- C17H17BrO3 (space group P-1, No. 2): HSE06 calculated minimum direct band gap 4.64 eV, calculated band gap including spin-orbit coupling 4.58 eV
- RbZn4AsP2 (space group P4/mmm, No. 123): HSE06 calculated minimum direct band gap 1.03 eV, calculated band gap including spin-orbit coupling 0.98 eV
- Mg3Se2S (space group Cc, No. 9): HSE06 calculated minimum direct band gap 3.85 eV, calculated band gap including spin-orbit coupling 3.76 eV
- Na2PuSbSe4 (space group P2/m, No. 10): r²SCAN+rVV10 calculated minimum direct band gap 0.89 eV